{"compound": "m-hafnia", "system": "As_O, O site in a shell of 4 Hf, mean radius 2.20 Å, charge states +3 and +2 with net moments of 0 μB and 1 μB respectively, the +2 state being metastable", "method": "DFT (r2SCAN)", "remark": "it has rearranged away from the named sites; one charge is never the lowest (negative U); such values missed their lab check", "Franck–Condon shift dFC in charge state +3, from the geometry of charge state +2 [eV]": 1.83, "electron–phonon coupling strength (Huang–Rhys factor) in charge state +3, from the geometry of charge state +2": 46, "1D effective phonon energy ħΩ, charge +3, +3/+2 CCD [meV]": 36, "1D effective phonon energy ħΩ, charge +2, +3/+2 CCD [meV]": 24}
{"compound": "wurtzite GaN", "space_group": "P63mc", "system": "Sc on Ga's site next to a vacancy of N, net spin 0 μB at charge +3 and 1 μB at charge +2, in a metastable form at charge +3", "method": "DFT (r2SCAN)", "remark": "the pair isn't bound at some charges; one charge would lose its carrier to a band; such values missed their lab check", "Franck–Condon shift dFC in charge state +3, from the geometry of charge state +2 [eV]": 0.53, "electron–phonon coupling strength (Huang–Rhys factor) in charge state +3, from the geometry of charge state +2": 23, "1D effective phonon energy ħΩ, charge +3, +3/+2 CCD [meV]": 18, "Franck–Condon shift dFC in charge state +2, from the geometry of charge state +3 [eV]": 0.69, "electron–phonon coupling strength (Huang–Rhys factor) in charge state +2, from the geometry of charge state +3": 28, "1D effective phonon energy ħΩ, charge +2, +3/+2 CCD [meV]": 21}